Calculations on triclinic CeSe4Br6 [P-1, No. 2] with r²SCAN+rVV10 yield a per-atom electron population of the occupied Ce(5d) states of 2.0, a per-atom electron population of the occupied Ce(4f) states of 1.0, an occupied Ce 4f band centre relative to the VBM of -0.87 eV, a per-atom electron population of the occupied Se(4p) states of 3.8, a per-atom electron population of the occupied Br(4p) states of 5.3 and an occupied Br 4p band centre relative to the VBM of -1.34 eV.
Calculations on tetragonal LaRuSbO [P4/nmm, No. 129] with r²SCAN yield a bulk modulus K of 89 GPa.
With r²SCAN+U+rVV10, we obtain for triclinic CsNa2TiBr6 [P1, No. 1] a hole effective mass at 24° from the normal to the ac plane of 4.8 m_e, a m* of holes at 20° from the c-axis of 8.7 m_e and an effective mass of holes at 20° to the bc-plane normal of 26 m_e.
Calculations on monoclinic Sr2Ir3Al9 [C2/c, No. 15] with r²SCAN yield a nearest-neighbour bond length d(Ir–Al) of 2.58 Å and a nearest-neighbour bond length d(Sr–Al) of 3.09 Å.
Calculations on orthorhombic LiRaYO3 [Cmcm, No. 63] with r²SCAN shifted to the HSE06 gap yield a direct absorption edge (α = 1 μm⁻¹) of 5.00 eV, a calculated absorption onset energy minus bandgap of 0.40 eV, a direct absorption edge (α = 10 μm⁻¹) of 6.16 eV, an α_dir(589 nm) of 0.00 per μm and a theoretical maximum power conversion efficiency of a 0.5 μm thick solar cell from direct absorption of 0.0 %.
Calculations on tetragonal Zr2Ag [I4/mmm, No. 139] with r²SCAN yield a nearest-neighbour bond length d(Zr–Ag) of 3.02 Å.
Calculations on tetragonal Y2ZrPt2 [P4/mbm, No. 127] with r²SCAN yield an average net Bader charge per Y atom of 1.65 e, an average net Bader charge per Zr atom of 0.94 e and an average net Bader charge per Pt atom of -2.12 e.
With r²SCAN+rVV10 shifted to the HSE06 gap, we obtain for chalcopyrite LiGaTe2 a long-wavelength limit of the optical refractive index n∞ of 2.60, a high-frequency dielectric constant of 6.76, a refractive index at 589 nm of 2.88, a long-wavelength refractive-index anisotropy of 0.025, an optical birefringence at 589 nm of 0.064 and a direct absorption edge (α = 1 μm⁻¹) of 2.75 eV.
Calculations on orthorhombic Rb5TaTl2As4 [Pnma, No. 62] with r²SCAN+rVV10 yield a V/N of 34.0 Å³ per atom.
With r²SCAN, we obtain for orthorhombic BaSrCuGeSi2 [Fmmm, No. 69] a Sr quadrupolar coupling magnitude of 10.9 MHz, a max. NQR freq. (Sr) of 1.81 MHz, a Cu-site Vzz of 5.97 ×10²¹ V/m², a ηQ(Cu) of 0.41, a Cu quadrupolar coupling magnitude of 31.7 MHz and a max. NQR freq. (Cu) of 16.3 MHz.
Calculations on YScNb2Ge2 [P4mm] with r²SCAN yield a formation energy per atom of -0.73 eV atom⁻¹.
With r²SCAN, we obtain for tetragonal Ba2CaPd4Ge3 [P-4m2, No. 115] (remark: metallic, and in good metals electrons carry most of the heat) a Pugh's ductility index (B/G) of 3.04, a longitudinal sound velocity of 3.78 km/s, a S-wave velocity VS of 1.81 km/s, an average sound speed v_avg of 2.04 km/s, a Debye temperature θD of 216 K and an amorphous limit of the lattice thermal conductivity of 0.52 W/m·K.